Simulation summary

Ba₃Ti₂MnO₉ (P3̄m1, trigonal) was studied in GGA-PBEsol, where its atomic volume equals 12.2 Å^3/atom.
Ba2ThCu2Se5 (C2/m) was studied in HSE, where its atomic volume equals 27.0 Å^3/atom.
RbICl (Cmcm, orthorhombic) was studied in HSE, where its atomic volume equals 48.3 Å^3/atom.
Within SevenNet-0 (machine-learned potential), Ba₃Sr₂CaO₆ (P6̄2m, hexagonal) is found to have an atomic volume of 19.1 Å^3/atom.
Within OFR2, Ta5Nb (R-3m) is found to have an atomic volume of 18.3 Å^3/atom.
Hf₈Al (I4/mmm, tetragonal) was studied in PET-OMat-S (machine-learned potential), where its atomic volume equals 21.6 Å^3/atom.
Within r²SCAN+SOC, Mg₂Rh₃In (P4/mmm, tetragonal) is found to have an atomic volume of 15.3 Å^3/atom.
Within MACE-MPA-0 (machine-learned potential), IrGaO₄ (I4₁md, tetragonal) is found to have an atomic volume of 10.7 Å^3/atom.